According to HISS+SOC, the (100) surface of Hg2SeTe in P-4m2 (20.2 Å film) has an ionization potential of 5.38 eV.
At the r2SCAN level, a (001)-oriented ZrSnO4 surface in C2/c, no. 15 (5.7 Å thick) shows an ionization potential of 5.83 eV.